monoclinic hafnia, complex of a tin atom occupying a hafnium lattice site and a titanium atom occupying a hafnium lattice site, charge +1, spin 1/2, about C1 symmetry, nucleus: O with 3 Hf at 2.15 to 2.24 Å and 1 Ti at 2.24 Å, 2.83 Å from the atom with the most spin by DFT-HSE06 => oxygen-17 hyperfine interaction tensor eigenvalue closest to zero -0.59 MHz, principal component of A(¹⁷O) with the second-largest magnitude -0.63 MHz, ¹⁷O HFC principal value A_ii (greatest in magnitude) -11.3 MHz, core contribution to the ¹⁷O Fermi contact term 2.75 MHz
substitutional Cu on Ta sites at the (11-21) twin boundary of WC-type TaN, substituting on the most open Ta site, one solute atom per 0.66 nm² by DFT-r2SCAN (remark: not checked against measurements) => energy change on moving the solute from a substitutional site in bulk TaN to the segregation site -1.50 eV